{"compound": "aqueous HI", "system": "singlet", "method": "B3LYP-D4/C-PCM with no outer waters", "I–H distance for the bond involving the most positive hydrogen atom [Å]": 1.625, "zero-point vibrational energy (ZPVE) [kJ mol⁻¹]": 13.6}